Calculated properties

ordered PtGe0.375Si0.625 (space group Pm, #6) by PBEsol => DOS within ~0.4 eV of EF 0.273 states/eV per atom
TaNSe (space group P21/c, #14) by LDA => DOS within ~0.4 eV of EF 0.147 states/eV per atom